First-principles data

- HfAuF₆ in R-3, #148: DFT (LDA) (remark: doubtful: a missing or small moment may come from starting with too little spin, or none) DOS within ~0.2 eV of E_F 0.967 states/eV per atom
- Co₇Sn in Fm-3m, #225, lattice parameters set to Pd₇Sn values: OFR2 DOS within ~0.2 eV of E_F 1.010 states/eV per atom, spin polarisation of the electronic states near the Fermi level -59.76 %, largest single-site spin moment (m_max) 1.908 Bohr magnetons
- Cu₂NiSn in P4/mmm, #123, uniaxial strain ∥ [110]: -3%: r2SCAN+rVV10 DOS within ~0.2 eV of E_F 0.395 states/eV per atom, average Fermi velocity 7.736 10⁵ m/s, uniaxial stress (+ tensile, − compressive) -6.896 GPa
- Hf₃ZnO in Cmcm, #63, lattice parameters set to Hf₃NiO values: HISS DOS within ~0.2 eV of E_F 0.357 states/eV per atom
- MgLa₂FeSe₆ in R-3, #148: DFT-HSE06 DOS within ~0.2 eV of E_F 0.170 states/eV per atom, spin polarisation of the electronic states near the Fermi level -8.51 %, largest single-site spin moment (m_max) 1.331 Bohr magnetons
- Mn₂CoPb₃ in Cmmm, #65: TASK DOS within ~0.2 eV of E_F 0.438 states/eV per atom, spin polarisation of the electronic states near the Fermi level -16.11 %, largest single-site spin moment (m_max) 3.838 Bohr magnetons
- CaNiSi₂ in P6₃/mmc, #194, uniaxial strain ∥ [0001]: +2%: DFT-r2SCAN DOS within ~0.2 eV of E_F 0.293 states/eV per atom, E_strained − E_unstrained 2.230 meV per atom, uniaxial stress (+ tensile, − compressive) 2.019 GPa
- Sc₂Bi₂TeSe in P4mm, #99, (100)-plane biaxial strain: +2%: r2SCAN+rVV10 DOS within ~0.2 eV of E_F 0.109 states/eV per atom, E_strained − E_unstrained 4.482 meV per atom, average in-plane normal stress (+ tensile, − compressive) 1.418 GPa
- B2 PdCu in Pm-3m, #221: sX-LDA DOS within ~0.2 eV of E_F 0.152 states/eV per atom, average Fermi velocity 13.16 10⁵ m/s
- Ru₆Ge₂Si in P-62m, #189: AM05 DOS within ~0.2 eV of E_F 1.242 states/eV per atom
- NbCoNi in Cmcm, #63: optB88-vdW DOS within ~0.2 eV of E_F 0.791 states/eV per atom
- Ag₂Zn₃In₃ in R32, #155, lattice parameters set to Ag₂Zn₃Al₃ values: DFT (LDA) DOS within ~0.2 eV of E_F 0.133 states/eV per atom